Simulation summary

We ran SevenNet-0 (machine-learned potential) on a neutral O interstitial in Pt (Fm-3m) (27-atom cell, from the pure elements) and found that its ΔEf is 0.77 eV.

When a neutral vacancy on the Ga sublattice (VGa) (site 1 of 2) in triclinic InGa2Al3N6 (P1) (24-atom supercell, elemental reference states) is calculated with GGA-PBEsol (remark: doubtful: the cell isn't fully relaxed), the ΔEf is 7.42 eV.

When a neutral native Ge interstitial (Ge_i) in monoclinic ordered Sn0.5Si2Ge1.5C (Cm) (30-atom supercell, elemental reference states) is calculated with r2SCAN+SOC (remark: doubtful: it includes the strain energy of another functional's geometry), the ΔEf is 2.40 eV.

When a neutral vacancy on the Hf sublattice (VHf) (site 2 of 2) in trigonal ordered Hf0.75Zr0.25Se2 (P-3m1) (36-atom supercell, elemental reference states) is calculated with PBE+D3(BJ), the ΔEf is 7.27 eV.

When a neutral native O interstitial (O_i) in monoclinic trisilver tetroxide (Ag3O4) (P21/c) (28-atom cell, Ag-rich growth conditions) is calculated with GGA-PBEsol, the ΔEf is 1.14 eV.

When a neutral native Ti interstitial (Ti_i) in tetragonal Cu2CdTiS4 (I-42m) (32-atom supercell, elemental reference states) is calculated with GGA-PBE (remark: doubtful: it includes the strain energy of another functional's geometry), the ΔEf is 0.84 eV.

We ran r2SCAN+D3(BJ)-ATM on a neutral Sc vacancy in wolframite-type ScTaO4 (P2/c) (24-atom cell, from the pure elements) (remark: doubtful: it includes the strain energy of another functional's geometry) and found that its ΔEf is 15.66 eV.

When a neutral N vacancy (site 1 of 3) in Zr3Ti2N5 (R-3m) (40-atom cell, from the pure elements) is calculated with PET-OMat-S (machine-learned potential), the ΔEf is 2.95 eV.

We ran PET-MAD-S 1.6 (machine-learned potential) on a neutral vacancy on the W sublattice (VW) in hexagonal ordered W0.5Mo0.5N (P63/mmc) (32-atom supercell, elemental reference states) and found that its ΔEf is -0.70 eV.

When a neutral vacancy on the C sublattice (VC) in alpha-ditantalum carbide (27-atom cell, C-rich growth conditions) is calculated with GGA-PBEsol (remark: doubtful), the ΔEf is 3.11 eV.

We ran WC on a neutral vacancy on the Sn sublattice (VSn) (next to 4 Al, 1 Ga and 4 Mn) in tetragonal ordered MnGa0.5Al0.5Sn (P4mm) (24-atom supercell, elemental reference states) (remark: doubtful: it includes the strain energy of another functional's geometry) and found that its ΔEf is 2.43 eV.

When a neutral S vacancy in Ti2SeS (Imm2) (32-atom cell, from the pure elements) is calculated with GGA-PBE, the ΔEf is 4.42 eV.

When a neutral interstitial Cu atom (Cu_i) in orthorhombic BaThBr6 (Pmma) (32-atom supercell, elemental reference states) is calculated with SevenNet-l3i5 (machine-learned potential) (remark: doubtful: it includes the strain energy of another functional's geometry), the ΔEf is 1.33 eV.

When a neutral vacancy on the P sublattice (VP) in cristobalite-type boron orthophosphate (I-4) (48-atom supercell, elemental reference states) is calculated with GGA-PBE (remark: doubtful), the ΔEf is 15.36 eV.

We ran LDA on a neutral vacancy on the S sublattice (VS) (site 2 of 3) in trigonal ordered GaSe0.25S0.75 (P3m1) ((0001) biaxial strain ε = -2.4%, 32-atom cell, relative to the pure elements) (remark: doubtful: it includes the strain energy of another functional's geometry) and found that its ΔEf is 3.11 eV.

We ran r²SCAN on a neutral vacancy on the Nb sublattice (VNb) (site 2 of 2) in rhombohedral HfNb3O8 (R-3m) (36-atom supercell, elemental reference states) and found that its ΔEf is 0.30 eV.

We ran rev-vdW-DF2 on a neutral Pd vacancy (next to 3 Ag, 3 Pd and 5 Sn) in Pd2AgSn2 (P3m1) (30-atom cell, from the pure elements) (remark: doubtful: it includes the strain energy of another functional's geometry) and found that its ΔEf is -0.08 eV.

We ran LDA on a neutral vacancy on the As sublattice (VAs) (site 3 of 3) in orthorhombic In6PAs5 (C222) (24-atom supercell, elemental reference states) (remark: doubtful) and found that its ΔEf is 2.49 eV.

When a neutral Si-on-C antisite defect (SiC) (site 1 of 3) in 6H-carborundum (48-atom cell, C-rich growth conditions) is calculated with GGA-PBEsol, the ΔEf is 5.13 eV.

When a neutral Te vacancy in antifluorite Rb2Te (Fm-3m) (24-atom cell, Te-rich) is calculated with GGA-PBEsol, the ΔEf is 3.48 eV.

When a neutral vacancy on the C sublattice (VC) in trigonal Hf2NbCN2 (P3m1) (24-atom supercell, elemental reference states) is calculated with LAK (remark: doubtful: it includes the strain energy of another functional's geometry), the ΔEf is 1.60 eV.

When a neutral vacancy on the Sb sublattice (VSb) (site 4 of 6) in trigonal InAl2Sb3 (P3m1) (36-atom supercell, elemental reference states) is calculated with PET-OMAD-S (machine-learned potential), the ΔEf is 1.95 eV.

When a neutral Bi vacancy (site 2 of 3) in α-Bi2SeO5 (Aem2) (32-atom cell, from the pure elements) is calculated with PBEsol+D3 (remark: doubtful: it includes the strain energy of another functional's geometry), the ΔEf is 6.05 eV.

When a neutral As vacancy in wurtzite AlAs (P63mc) (36-atom cell, Al-rich) is calculated with LDA, the ΔEf is 3.03 eV.

We ran SevenNet-0 (machine-learned potential) on a neutral vacancy on the Zn sublattice (VZn) in rhombohedral ordered Mg0.5Zn0.5O (R-3m) (28-atom supercell, elemental reference states) and found that its ΔEf is 4.07 eV.

When a neutral vacancy on the Nb sublattice (VNb) in trigonal HfNbCN (P3m1) (36-atom supercell, elemental reference states) is calculated with GGA-PBE, the ΔEf is 5.24 eV.

We ran SevenNet-0 (machine-learned potential) on a neutral vacancy on the Pd sublattice (VPd) in orthorhombic PdSeS (Pca21) (24-atom supercell, elemental reference states) (remark: doubtful: it includes the strain energy of another functional's geometry) and found that its ΔEf is 1.08 eV.

We ran LDA on a neutral vacancy on the Hf sublattice (VHf) (next to 4 S and 2 Se) in a sheet of HfSSe (27-atom supercell, elemental reference states) (remark: doubtful: it includes the strain energy of another functional's geometry) and found that its ΔEf is 6.72 eV.

We ran PET-OMat-S (machine-learned potential) on a neutral vacancy on the Se sublattice (VSe) in tetragonal copper monoselenide (CuSe) (P4/nmm) (32-atom cell, Se-rich growth conditions) (remark: doubtful: it includes the strain energy of another functional's geometry) and found that its ΔEf is 1.01 eV.

We ran SevenNet-0 (machine-learned potential) on a neutral O vacancy (next to 6 Mg) in Mg2ZnO3 (P-3m1) (24-atom cell, from the pure elements) and found that its ΔEf is 7.52 eV.

We ran r2SCAN+D3(BJ)-ATM on a neutral vacancy on the Si sublattice (VSi) (site 2 of 2) in tetragonal ordered Ge0.5Si2.5N4 (I-4) (28-atom supercell, elemental reference states) (remark: doubtful: it includes the strain energy of another functional's geometry) and found that its ΔEf is 10.25 eV.

When a neutral vacancy on the O sublattice (VO) (next to 1 Hf and 2 Zr) in orthorhombic ordered Zr0.5Hf0.25Ti0.25O2 (Immm) (36-atom supercell, elemental reference states) is calculated with GGA-PBEsol, the ΔEf is 6.81 eV.